Simulation summary

With r²SCAN, we obtain for the Bi-C pair (Bi_Ge–C_Ge) in Ge-I (at the measured lattice, charge +1, C3v symmetry, local vibrational mode: the 2nd highest of 2) (remark: less sure, as it changed much with one k-point) a fraction of the mode's kinetic energy localized on the defect's C atom of 0.95 and an angle between ⟨111⟩ and the displacement of the defect C atom of 0 °.

Calculations on Cd interstitial migration in tantalum nitride (TaN) (space group P-6m2) with r²SCAN yield a Q_B(Cd, TS) from Bader charge analysis of 0.07 e, a local magnetic moment on Cd in the transition state of 0.02 μ_B, a relaxation volume at the saddle point of 27.1 Å3, a closest Cd-N contact in the saddle-point configuration of 1.95 Å and a closest Cd-Ta contact in the saddle-point configuration of 2.36 Å.

Calculations on the band of the rock of CH3 bonded to Si (the highest in wavenumber of 3 such; 3 modes per cell) at the reacting site after the step N-H* + SiMe3(NMe2) → N-SiMe3* + HNMe2 on (10-10) surface of GaN with one NH2 group bonded to each outermost gallium and one hydrogen atom to each outermost nitrogen (1.0 nm² cell) with r²SCAN+rVV10 (remark: not checked against measurements; the product may have lower forms) yield an IR intensity per cell with the field normal to the surface of 17 km/mol.

With r²SCAN, we obtain for the recoil ejection of AlF from the surface of OH-terminated a-Al2O3, reconstructed, with 5.4 F/nm² substituted for OH (kick along the outward normal to the group AlF as a whole, which has 2 Al-O and 2 Al-F bonds to the surface and whose Al lies 1.39 Å below the highest atom, 1.11 nm² cell at 0 K) (remark: a learned potential made the glass) an average net atomic charge (Bader) per O atom bonded to it before the recoil is applied of -1.65 e.